First-principles data

Formula & Space group & Case & Theory & Remark & Result \\
\hline
AgGa4AlSe8 & P-42m & on the lattice of AgIn4AlSe8 & hybrid DFT (HSE06) & - & calculated bandgap energy 1.14 eV \\
Mn$_{5}$B$_{2}$ & C2/c & under uniaxial strain of +1% in the [010] direction & hybrid DFT (HSE06) & - & calculated bandgap energy 0.00 eV \\
Pt$_{6}$TeSe$_{7}$ & Cm & - & HSEsol & - & calculated bandgap energy 0.00 eV \\
V2FePt9 & P4/mmm & - & PET-OMat-S (machine-learned potential) & - & Voigt–Reuss–Hill shear modulus 89.38 GPa; E$_{Hill}$ 236.2 GPa; single-crystal elastic constant C11 302.6 GPa; single-crystal elastic constant C12 181.8 GPa; single-crystal elastic constant C13 180.5 GPa; single-crystal elastic constant C33 290.2 GPa \\
NiAu$_{2}$ & Cmmm & ordered variant in Cmmm & DFT (r2SCAN) & - & E − E(I4/mmm ordering) 43.45 meV atom⁻¹ \\
Ti$_{7}$Ni$_{6}$ & R$\bar{3}$m & - & PET-OMat-S (machine-learned potential) & - & E$_{f}$ -0.38 eV/atom \\
Ca$_{2}$LaBiO$_{6}$ & R$\bar{3}$ & - & DFT (PBEsol) & doubtful & m$_{h}$* (harmonic average over directions) 2.760 m0 \\
Au$_{2}$Sn & Fm$\bar{3}$m & - & BLYP & - & mean atomic volume 25.1 A^3/atom \\